When SiS2 (Ibam) is measured, the formation enthalpy is -250.6 kJ/mol (298 K). Calculations on CdI2-type SiS2 (P-3m1) with DFT (LDA) yield a formation energy from the elements of -0.7 eV per atom.

With hybrid DFT (HSE06), we obtain for Zn2Au2CaSr (P21/c) (superlattice with 2/2 periodicity) a formation energy from the elements of -0.6 eV per atom.

With optPBE-vdW, we obtain for Pd3Co (P63/mmc) (remark: doubtful: it includes the strain energy of another functional's geometry) a formation energy from the elements of 0.1 eV per atom.

Calculations on Sn4Ag2ZrHf (P4mm) with PET-OMat-S (machine-learned potential) yield a formation energy from the elements of -0.2 eV per atom.

Calculations on CuIn (P63/mmc) with hybrid DFT (HSE06) yield a formation energy from the elements of 0.0 eV per atom.

With r2SCAN-L, we obtain for Ni2ZrSi2 (I4/mmm) (remark: doubtful: it includes the strain energy of another functional's geometry) a formation energy from the elements of -0.8 eV per atom.

Calculations on Ga2Co3Fe (Cmmm) with PET-OMat-S (machine-learned potential) yield a formation energy from the elements of -0.2 eV per atom.

Calculations on AuCuNiSr (Pm) (superlattice with 1/1 periodicity) with PET-OMat-S (machine-learned potential) yield a formation energy from the elements of -0.2 eV per atom.

With DFT (LDA), we obtain for TiHfGe4 (Amm2) (remark: doubtful: it includes the strain energy of another functional's geometry) a formation energy from the elements of -0.5 eV per atom.

With hybrid DFT (HSE06), we obtain for AgCuCaSr3Sb2 (Pm) (superlattice with 2/2 periodicity) a formation energy from the elements of -0.7 eV per atom.

Calculations on B2AsP (Pmc21) with PBEsol+D3(BJ) (remark: doubtful: it includes the strain energy of another functional's geometry) yield a formation energy from the elements of -0.2 eV per atom.

Calculations on CoTa (Pm-3m) with DFT (PBEsol) (remark: not the ground state) yield a formation energy from the elements of -0.1 eV per atom.

With DFT (r2SCAN), we obtain for Mo2Nb2C3 (R3m) (superlattice with 4/4 periodicity) a formation energy from the elements of -0.4 eV per atom.

Calculations on BeCaSbH (P3m1) with TM yield a formation energy from the elements of -0.6 eV per atom.

With DFT (LDA), we obtain for PdPtZn2O4 (R-3m) (1 + 1 superlattice) (remark: doubtful: it includes the strain energy of another functional's geometry) a formation energy from the elements of -1.2 eV per atom.

Calculations on Ta2LuYS8 (P2/m) (superlattice with 1/1 periodicity) with SevenNet-0+D3(BJ) (machine-learned potential) yield a formation energy from the elements of -1.4 eV per atom.

With WC, we obtain for Zn2Cs2AsP (P-6m2) (superlattice with 1/1 periodicity) (remark: doubtful: it includes the strain energy of another functional's geometry) a formation energy from the elements of -0.4 eV per atom.

With DFT (PBEsol), we obtain for Pd2CaSiP (I4mm) a formation energy from the elements of -0.9 eV per atom.

With r2SCAN+SOC, we obtain for Zn3Ta (P-6m2) a formation energy from the elements of 0.1 eV per atom.

Calculations on ZnIr2YLa (Pmmn) (superlattice with 2/2 periodicity) with DFT (PBEsol) yield a formation energy from the elements of -0.7 eV per atom.

With DFT (PBEsol), we obtain for NdYGa4Sb2 (P4/mmm) (2 + 2 superlattice) (remark: doubtful: the cells may be in different spin or electronic states, so their differences needn't come from the stated change) a formation energy from the elements of -0.6 eV per atom.

With DFT (r2SCAN), we obtain for Nb3Ti2Mo2 (R-3m) a formation energy from the elements of -0.1 eV per atom.

Calculations on V2Cr2GaSnC2 (P3m1) (1 + 1 superlattice) with DFT (r2SCAN) (remark: doubtful) yield a formation energy from the elements of -0.2 eV per atom.

Calculations on In4AlBP2Bi4 (C222) (2 + 2 superlattice) with PET-OMAD-S (machine-learned potential) yield a formation energy from the elements of 0.2 eV per atom.

Calculations on GaZr2C (R3m) with RPA@r2SCAN yield a formation energy from the elements of -0.8 eV per atom.

With PET-OMat-S+D3(BJ) (machine-learned potential), we obtain for an atomically thin sheet of HfSSe a formation energy from the elements of -1.4 eV per atom.

With DFT (r2SCAN), we obtain for Au2Li (Fd-3m) a formation energy from the elements of -0.3 eV per atom.

With PET-OMAD-S (machine-learned potential), we obtain for Au2Ga (I4/mmm) (remark: doubtful: it relaxed to a cell whose proportions differ from the given one's by over 8%) a formation energy from the elements of -0.1 eV per atom.

Calculations on delafossite silver indium oxide with RPA@r2SCAN yield a formation energy from the elements of -1.2 eV per atom.

Calculations on ZrRu2Ge2 (I4/mmm) with vdW-DF (remark: doubtful: it includes the strain energy of another functional's geometry) yield a formation energy from the elements of -0.2 eV per atom.

With DFT (r2SCAN), we obtain for Al2Cu2Ni2ZrHf (P-3m1) (superlattice with 2/2 periodicity) a formation energy from the elements of -0.5 eV per atom.

With DFT (r2SCAN), we obtain for BiInTe2 (R-3m) a formation energy from the elements of -0.3 eV per atom.